Simulation summary

Cr_Ti in anatase (titanium dioxide) (charge +1, spin 1/2, about Cs symmetry, nucleus: Cr with 6 O at 1.63 to 2.07 Å, part of the defect and with the most spin) was studied in DD-PBE0 on HSE06 geometries (remark: not checked against measurements), where its quadrupole coupling eQVzz/h of ⁵³Cr equals -11.5 MHz.